DFT results

Task: estimate the one-shot HSE06 on r2SCAN+rVV10 orbitals and geometries result for a free-standing (001) film of 6 cation layers cut from monoclinic (P21/c) HfO2 (2×1 cell, bare, doped with 2 Al for Hf and 1 O vacancy per 53 Å² cell, dopants in the second cation layer) (remark: the same calculation in r2SCAN+rVV10 missed its lab check).
Answer: dopant site energy relative to the mid-film position (negative = more stable) -0.426 eV per Al